{"formula": "zinc-blende aluminium phosphide", "case": "Al-site Cu, charge -2", "xc": "r²SCAN", "separation between the copper atom and each of its 4 nearest phosphorus atoms [Å]": 2.30, "spring constant along the Cu–P axis for each of the 4 nearest P atoms [eV/Å²]": 3.6}